DFT results

Mg₃BN₃(101̄2) [P6₃/mmc] covered by Au(110) [Fm3̄m] was studied in r²SCAN+rVV10, where its smallest cross-interface atomic separation equals 2.10 Å and its interface dipole equals 0.0710 eV.
Within r²SCAN+rVV10, FeSe₂(010) [Pnnm] covered by Hf₃Al₃C₅(0001) [P6₃/mmc] is found to have a smallest cross-interface atomic separation of 2.37 Å and an interface dipole of -2.02 eV.
CdTe(110) [F4̄3m] covered by Ta₄N₅(001) [I4/m] was studied in r²SCAN+rVV10, where its smallest cross-interface atomic separation equals 2.85 Å and its interface dipole equals -1.67 eV.
Within r²SCAN+rVV10, SnO₂(110) [P4₂/mnm] covered by Au(111) [Fm3̄m], coincidence cell 4 is found to have a smallest cross-interface atomic separation of 2.16 Å and an interface dipole of -0.894 eV.
Within r²SCAN+rVV10, P63/mmc Ru(0001) on Pbcn AlTaO4(010) is found to have a smallest cross-interface atomic separation of 2.15 Å and an interface dipole of 1.25 eV.
Within r²SCAN+rVV10, ZnTe(110) [F4̄3m] covered by Nb(110) [Im3̄m] is found to have a smallest cross-interface atomic separation of 2.63 Å and an interface dipole of 0.567 eV.
Pmmn TaNi3(001) on P4/nmm ThOTe(001) was studied in r²SCAN+rVV10, where its smallest cross-interface atomic separation equals 2.40 Å and its interface dipole equals 0.164 eV.
Zr₂N₂S(0001) [P6₃/mmc] covered by ScSi(010) [Cmcm] was studied in r²SCAN+rVV10, where its smallest cross-interface atomic separation equals 2.15 Å and its interface dipole equals -1.44 eV.